Calculations on a parallel bilayer of GaS in AbbA BccB stacking (at -2% biaxial strain, sites lettered from the bottom, anions in capitals) with HSE06 on r2SCAN+rVV10 geometries (remark: not checked against measurements) yield an avg. ESP at upper-layer atoms minus avg. ESP at lower-layer atoms of -9.3 mV.
Calculations on an α-In2Se3-type Ga2Te3 bilayer with AbBcA BaCcB stacking and the fourfold-coordinated cations of both layers away from the interface (site order: bottom to top, uppercase = anion) with rev-vdW-DF2 with spin-orbit coupling (remark: not checked against measurements; rough, as the gap is nearly or fully closed; a layer's own planes slip at some shifts, so it may keep its form only by symmetry) yield an avg. ESP at upper-layer atoms minus avg. ESP at lower-layer atoms of 6.1 mV.